{"compound": "SrPt2Zn2", "space_group": "I4/mmm", "method": "r2SCAN meta-GGA", "formation energy [eV per atom]": -0.75}
{"compound": "Ca3PdPt8", "space_group": "R3m", "method": "r2SCAN meta-GGA", "states at the Fermi level [per eV per atom]": 0.42}
{"compound": "Sc3Rh4Sb", "space_group": "R-3m", "method": "r2SCAN meta-GGA", "field gradient Vzz (Sb) [×10²¹ V/m²]": -3.36, "field gradient's asymmetry (Sb)": 0.00, "quadrupole coupling size (Sb) [MHz]": 44.1, "highest NQR line (Sb) [MHz]": 13.2}
{"compound": "Ag2Zn", "space_group": "I4/mmm", "method": "r2SCAN meta-GGA", "nearest neighbours (Ag–Zn) [Å]": 2.74}